Simulation summary

- ScAgTe2 in No. 164, Se-for-Te substitution, 5.56% Se: DFT-HSE06 lattice constant a 4.192 angstrom, cell length c 6.921 angstrom, doped-site bond distance d_avg, averaged over the 6 nearest neighbours 2.893 angstrom, volume change per atom -0.717 %
- Au3Sb2 in R-3m, (11-20) surface, 7.9 Å film: vdW-DF3-opt1 DOS within ~0.2 eV of E_F 0.547 states/eV per atom
- RhNiCu2Al4 in C2, Pt substituting for Ni, 1 in 4: PET-OMat-S (machine-learned potential) substitutional energy -0.56 eV
- SrHfB2C2 in No. 164, N-for-C substitution, 1 in 8: DFT-PBEsol substitutional energy 0.72 eV
- Y3NiIn5 in P-62m, (10-10) surface, 19.1 Å film: DFT-HSE06 calculated band gap 0.00 eV
- Ag4Zn5 in No. 139, In-for-Zn substitution (next to 4 Ag and 8 Zn), 1 in 15: DFT-HSE06 DOS within ~0.4 eV of E_F 0.209 states/eV per atom
- 6H-BaFeO3 in No. 194: r2SCAN+rVV10 DOS within ~0.4 eV of E_F 0.233 states/eV per atom, spin polarization near the Fermi level -90.66 %, max. atomic spin moment m_s 3.767 Bohr magnetons
- CrNi14Cu in No. 123: DFT-r2SCAN DOS within ~0.4 eV of E_F 1.163 states/eV per atom, spin polarization near the Fermi level -47.71 %, max. atomic spin moment m_s 2.693 Bohr magnetons
- Ta4MoCr in P4/mmm, (110) surface, 11.2 Å film: DFT-PBEsol surface formation energy 2.78 J/m^2
- MoNi5 in P-62m, (10-10) surface, 7.5 Å film: DFT-PBEsol surface formation energy 2.77 J/m^2
- Ga2BAs2Sb in No. 44, (100)-oriented surface, 9.7 Å film: BLYP valence band maximum below the vacuum level 4.79 eV
- Y8GeAs3Te3 in No. 166, neutral interstitial N, 30-atom cell, from the pure elements: DFT-r2SCAN ΔE_f -1.93 eV
- FeAlGe in No. 129, (001)-oriented surface, 10.9 Å film: rev-vdW-DF2 work function 4.25 eV
- ScPb2BiO6 in No. 14, (010)-oriented surface, 8.8 Å film: DFT-HSE06 electron affinity χ 4.16 eV
- Pd2In3 in No. 164, Co-for-Pd substitution, 1 in 12: DFT-r2SCAN substitutional energy 1.73 eV
- MgZn5S5Te in P3m1, neutral S vacancy (site 1 of 5), 48-atom cell: DD-RSH-CAM calculated largest energy gap near the Fermi level 1.607 eV, calculated energy gap between occupied and unoccupied states 1.607 eV
- CdSn3Se4 in No. 123, (110)-oriented surface, 8.8 Å film: DFT-PBEsol surface formation energy 0.29 J/m^2
- ScIn2AlN4 in No. 82, (100)-oriented surface, 12.0 Å film: DFT-r2SCAN average nearest-neighbor distance 1.972 angstrom, film thickness t from the outermost nuclear positions 11.33 angstrom, smallest interatomic separation 1.794 angstrom
- KHBr2 in No. 140, S-for-Br substitution, 1 in 16: DFT-r2SCAN total magnetization of the cell 1 Bohr magnetons, max. atomic spin moment m_s 0.169 Bohr magnetons
- PdF3 in P321, (10-10) surface, 15.6 Å film: SOGGA work function 7.81 eV
- ZrCu2In, (110) film, about 9 Å thick, with Co for the outermost Cu: DFT-HSE06 (remark: doubtful) net magnetic moment μ 0.37 μB per atom
- Co5Ni7B4 in No. 1: DFT-PBEsol mean atomic volume 9.0 Å3/atom
- RbNa2Bi in No. 225, (110)-oriented surface, 8.5 Å film: HISS calculated minimum direct band gap 0.308 eV
- Ti3Te, slab model of the (111) surface, about 7 Å thick: PBEsol+DMFT calculated band gap 0.00 eV